Simulation summary

zinc-blende ZnS (space group F-43m), Mg migration by the interstitial mechanism, path: the lowest for long-range travel, charge +2
functional: DFT (PBEsol)
remark: a rival form or path lies close; not checked against measurements
activation volume for migration (positive when the barrier increases with pressure): 1.9 Å3
rate of change of the diffusion barrier with equibiaxial tensile strain in the (001) plane: -7 meV/%
min. dE_m/dε over orientations (uniaxial stress ∥ [110], tensile ε > 0): -20 meV/%
largest (most positive) strain coefficient of the migration energy among orientations, under uniaxial tension along [110]: 13 meV/%

α-quartz germanium oxide, interstitial Au (Au_i) diffusion, path: the lowest for long-range travel along one line, charge +1
functional: DFT (PBEsol)
remark: a rival form or path lies close; not checked against measurements
activation volume for migration (positive when the barrier increases with pressure): 4.0 Å3
rate of change of the diffusion barrier with equibiaxial tensile strain in the (001) plane: -19 meV/%
min. dE_m/dε over orientations (uniaxial stress ∥ [100], tensile ε > 0): -44 meV/%
largest (most positive) strain coefficient of the migration energy among orientations, under uniaxial tension along [100]: 26 meV/%